Simulation summary

At the GGA-PBE level, Y2O2Te (I4/mmm) (+2% biaxial strain in the (001) plane, other dimensions held) shows an electron effective mass m* of 1.67 m0.
According to GGA-PBEsol, cubic cadmium fluoride has an electron effective mass m* of 0.37 m0. In experiments on it, the electron mass is 0.4 m_e.
At the GGA-PBEsol level, Ti2ZrPb3O9 (Pm, No. 6) (under biaxial strain of +3.6% in the (001) plane, other dimensions fixed) (remark: doubtful) shows an electron effective mass m* of 1.15 m0.
According to GGA-PBEsol, BaPbSn2O6 (P4/mmm) has an electron effective mass m* of 0.22 m0.
According to rev-vdW-DF2, Mo3WTe8 (Imm2, No. 44) (-1.5% (010) biaxial strain) (remark: doubtful) has an electron effective mass m* of 0.43 m0.
According to LDA, LiNaTe (P4/nmm, No. 129) has an electron effective mass m* of 0.42 m0.
According to GGA-PBE, H2CdTiO4 (Pm, No. 6) has an electron effective mass m* of 1.70 m0.
At the r²SCAN level, VMgAsO6 (Cm, No. 8) (+0.75% uniaxial deformation along [001]) (remark: doubtful) shows an electron effective mass m* of 2.93 m0.
According to LDA, θ-alumina (-3% (001) biaxial strain) has an electron effective mass m* of 0.45 m0.
According to GGA-PBE, NbYMg4O8 (I-4, No. 82) has an electron effective mass m* of 0.56 m0.
According to GGA-PBEsol, 21R-silicon carbide (-1.6% (0001) biaxial strain) has an electron effective mass m* of 0.50 m0. Measurements on unstrained SiC (α, wurtzite, P63mc) find an electron mass of 0.6 m_e.
According to revTPSS, Ge3Si7 (Imm2, No. 44) has an electron effective mass m* of 0.24 m0.